DFT results

According to r2SCAN+rVV10, a single Hf adatom on monolayer 1T-HfS2 (remark: may depend on the cell and k-mesh) has a distance to the nearest S atom (at its lowest site) of 2.39 Å, a height above the clean surface's outermost atom (at its lowest site) of 0.97 Å, a Bader charge (at its lowest site) of 1.49 e and a magnitude of its Hirshfeld spin moment (at its lowest site) of 0.89 μB. According to r2SCAN+rVV10, an isolated Sn atom adsorbed on the basal plane of single-layer 1T-PtS<sub>2</sub> has a distance to the nearest S atom (at its lowest site) of 2.67 Å, a height above the clean surface's outermost atom (at its lowest site) of 1.89 Å, a Bader charge (at its lowest site) of 0.92 e and a magnitude of its Hirshfeld spin moment (at its lowest site) of 0.00 μB. According to r2SCAN+rVV10, a single Fe adatom on a WS<sub>2</sub> monolayer has a distance to the nearest S atom (at the easiest hop's saddle) of 2.09 Å, a height above the clean surface's outermost atom (at the easiest hop's saddle) of 1.21 Å, a Bader charge (at the easiest hop's saddle) of 0.67 e and a magnitude of its Hirshfeld spin moment (at the easiest hop's saddle) of 2.37 μB. According to r2SCAN+rVV10, an isolated Al atom adsorbed on the basal plane of single-layer 1T-ZrS<sub>2</sub> (remark: may depend on the cell and k-mesh) has a distance to the nearest S atom (at its lowest site) of 2.53 Å, a height above the clean surface's outermost atom (at its lowest site) of 1.48 Å, a Bader charge (at its lowest site) of 1.15 e and a magnitude of its Hirshfeld spin moment (at its lowest site) of 0.00 μB. According to r2SCAN+rVV10, an isolated Ag atom adsorbed on the basal plane of single-layer 1T-SnS<sub>2</sub> (remark: may depend on the cell and k-mesh) has a distance to the nearest S atom (at its lowest site) of 2.54 Å, a height above the clean surface's outermost atom (at its lowest site) of 1.45 Å, a Bader charge (at its lowest site) of 0.54 e and a magnitude of its Hirshfeld spin moment (at its lowest site) of 0.00 μB.